Simulation summary

## Nb<sub>5</sub>Co (No. 65), (100) slab, 9.1 Å thick
r²SCAN results
surface energy γ: 2.3 J m⁻²

## MgNi2Al (Fm-3m), (110) surface, 8.3 Å film
HISS results
remark: doubtful: it includes the strain energy of another functional's geometry
surface energy γ: 1.5 J m⁻²

## HfMn<sub>4</sub>P<sub>2</sub> (No. 136), (001) slab, 9.0 Å thick
r²SCAN results
surface energy γ: 2.9 J m⁻²

## Au<sub>3</sub>SbBi<sub>2</sub> (No. 63), (100) slab, 6.8 Å thick
AM05 results
remark: doubtful: it includes the strain energy of another functional's geometry
surface energy γ: 0.6 J m⁻²

## lead(IV) oxide (PbO<sub>2</sub>) (No. 58), (001) slab, 8.5 Å thick
rev-vdW-DF2 results
remark: doubtful: it includes the strain energy of another functional's geometry
surface energy γ: 1.5 J m⁻²

## FeB4 (Pnnm), (010) surface, 10.5 Å film
MACE-MPA-0 (machine-learned potential) results
surface energy γ: 3.1 J m⁻²

## Au<sub>5</sub>Zn<sub>2</sub> (No. 15), (110) slab, 9.1 Å thick
r²SCAN+SOC results
remark: doubtful: it includes the strain energy of another functional's geometry
surface energy γ: 0.9 J m⁻²

## Ga<sub>3</sub>AlPAs<sub>3</sub> (No. 156), (11-20) slab, 5.9 Å thick
r²SCAN+D4 results
surface energy γ: 0.9 J m⁻²

## ScSe (P-6m2), (11-20) surface, 9.0 Å film
HSE results
remark: doubtful: it includes the strain energy of another functional's geometry
surface energy γ: 0.7 J m⁻²

## Y<sub>3</sub>Ru<sub>2</sub>Ge<sub>4</sub> (No. 12), (010) slab, 8.6 Å thick
r²SCAN results
surface energy γ: 1.6 J m⁻²

## SrFeO6I (P312), (11-20) surface, 10.4 Å film
GGA-PBEsol results
remark: not the ground state; doubtful: two programs disagree under PBEsol
surface energy γ: 0.4 J m⁻²

## In2Ge (Fm-3m), (110) surface, 11.9 Å film
WC results
remark: doubtful: it includes the strain energy of another functional's geometry
surface energy γ: 0.5 J m⁻²